Simulation summary

When a primary C recoil in SiC (P63mc) (4H, one of the symmetry-inequivalent sites, CN = 4 (Si), 192-atom box, 0 K, E_PKA = 22.6 eV, directed away from a NN ~3° off the bond line, 68° to the closest NN direction, 112° to c, impact parameter b = 1.6 Å for Si at 3.2 Å downrange, single run) is calculated with r2SCAN molecular dynamics, the potential energy increase ΔU with respect to the ideal lattice after 270.06 fs is 15.63 eV.

When a primary O recoil in Si2N2O (sinoite, lattice axes ordered c < b < a, site with 2 bonds to Si, 200-atom cell, 0 K, primary knock-on directed roughly 3° off [100], 18° from the nearest bond direction, line passing 0.5 Å from the Si atom 1.6 Å ahead, single MD trajectory, recoil energy 35.7 eV) is calculated with r2SCAN meta-GGA (remark: not checked against measurements), the max. PE over trajectory frames (perfect lattice taken as zero) is 28.16 eV.

When a recoiling F atom in AlF3 (α-AlF3 structure, bonded to 2 Al, 176-atom cell at 0 K, kicked about 3° off [0001], 54° from pointing at a bonded neighbour, on a line that passes 0.8 Å from the F atom 4.1 Å ahead, one trajectory after a recoil of 15.7 eV) is calculated with r2SCAN meta-GGA (remark: not checked against measurements), the max. PE over trajectory frames (perfect lattice taken as zero) is 11.78 eV.

When a recoiling Sb atom in Sb2Te3 (tetradymite structure, bonded to 6 Te, 140-atom cell at 0 K, at r2SCAN+rVV10's lattice, kicked about 3° off [10-10], 42° from pointing at a bonded neighbour, on a line that passes 2.1 Å from the Te atom 2.4 Å ahead, one trajectory after a recoil of 9.95 eV) is calculated with PBEsol on r2SCAN geometries (remark: not checked against measurements), the max. PE over trajectory frames (perfect lattice taken as zero) is 6.71 eV.

When a recoiling S atom in MoS2 (2H polytype, bonded to 3 Mo, 150-atom cell at 0 K, at r2SCAN+rVV10's lattice, kicked along [-0.11 -0.89 1 -0.55], 104° from pointing at a bonded neighbour, on a line that passes 1.1 Å from the S atom 4.7 Å ahead, one trajectory after a recoil of 14.3 eV) is calculated with RPBE on r2SCAN geometries (remark: not checked against measurements), the max. PE over trajectory frames (perfect lattice taken as zero) is 10.81 eV.

When a recoiling N atom in GaN (P63mc) (wurtzite structure, bonded to 4 Ga, 192-atom cell at 0 K, kicked along [-0.37 1 -0.63 0.32], 20° from pointing at a bonded neighbour, on a line that passes 0.7 Å from the Ga atom 1.8 Å ahead, one trajectory after a recoil of 29.7 eV) is calculated with r2SCAN molecular dynamics (remark: may depend on the k-points and the cell's size), the potential energy increase ΔU with respect to the ideal lattice after 2.78 fs is 5.12 eV, the potential energy increase ΔU with respect to the ideal lattice after 3.92 fs is 11.63 eV, the potential energy increase ΔU with respect to the ideal lattice after 5.11 fs is 18.23 eV, the potential energy increase ΔU with respect to the ideal lattice after 8.22 fs is 9.41 eV, the potential energy increase ΔU with respect to the ideal lattice after 12.12 fs is 8.10 eV and the potential energy increase ΔU with respect to the ideal lattice after 17.91 fs is 11.18 eV.

When a primary Ga recoil in GaSb (F-43m) (individual trajectory, 144-atom cell, T = 0 K, struck atom bound to 4 Sb atoms and given 13.1 eV of kinetic energy, directed about 3° from [100] and 53° from the direction of a bonding partner, Sb atom 4.7 Å forward along the recoil axis at a lateral offset of 2.0 Å) is calculated with PBEsol on r2SCAN geometries (remark: not checked against measurements), the max. PE over trajectory frames (perfect lattice taken as zero) is 9.68 eV.

When a primary In recoil in InP (F-43m) (one 14.3 eV recoil event along [0.34 0.92 -1] in a 144-atom cell at 0 K, 4-fold coordinated by P, launched 49° from the vector to a bonded neighbour, initial line of flight passing 1.0 Å from the In atom 4.0 Å ahead) is calculated with r2SCAN meta-GGA (remark: not checked against measurements), the max. PE over trajectory frames (perfect lattice taken as zero) is 11.04 eV.

When a primary Al recoil in AlAs (F-43m) (individual trajectory, 144-atom cell, T = 0 K, struck atom bound to 4 As atoms and given 24.8 eV of kinetic energy, directed about 3° from [100] and 53° from the direction of a bonding partner, As atom 4.3 Å forward along the recoil axis at a lateral offset of 1.8 Å) is calculated with RPBE on r2SCAN geometries (remark: not checked against measurements), the max. PE over trajectory frames (perfect lattice taken as zero) is 16.68 eV.

When a primary In recoil in ordered In0.5Ga0.5As (ZB with CuAu ordering, 4 As nearest neighbours, 144-atom cell, 0 K, PKA direction [-0.52 -0.3 1], 24° off the nearest-neighbour bond, straight-line miss distance 1.1 Å at the As atom 2.4 Å ahead, single run at 17.2 eV) is calculated with RPBE on r2SCAN geometries (remark: not checked against measurements), the max. PE over trajectory frames (perfect lattice taken as zero) is 12.92 eV.

When a primary W recoil in WS2 (2H polytype (6 S neighbours), 150-atom box at 0 K on the r2SCAN+rVV10 lattice, knock-on velocity parallel to [0.69 0.31 -1 -0.51], 31° from head-on at a bonded neighbour, clearing the S atom 2.1 Å ahead by 1.2 Å, single 17.2 eV knock-on run) is calculated with r2SCAN meta-GGA (remark: not checked against measurements), the max. PE over trajectory frames (perfect lattice taken as zero) is 14.42 eV.

We ran RPBE on r2SCAN geometries on a recoiling Ga atom in GaP (F-43m) (bonded to 4 P, 144-atom cell at 0 K, kicked along [0.34 0.92 -1], 49° from pointing at a bonded neighbour, on a line that passes 1.0 Å from the Ga atom 3.7 Å ahead, one trajectory after a recoil of 11.9 eV) (remark: not checked against measurements) and found that its max. PE over trajectory frames (perfect lattice taken as zero) is 8.57 eV.